| crystal | space group | theory | highest magnetic moment on any atom [μB] | saturation magnetic polarisation J<sub>s</sub> [T] | lowest energy among non-FM spin configurations, referenced to FM [meV per magnetic atom] |
|---|---|---|---|---|---|
| Cu2PdF6 | P21/c | r²SCAN | 1.33 | 0.00 | -38 |